Computed values

| Compound | Space group | Case | Method | Theoretical widest gap near the Fermi level [eV] | Theoretical gap between filled and empty levels [eV] | Net spin moment of the cell [μB] | Largest spin moment on one atom [μB] |
|---|---|---|---|---|---|---|---|
| BaPbF6 | R-3m | O substituting for F, 2.08% O | PBE0-1/3 | 6.186 | 6.186 | 1 | 0.916 |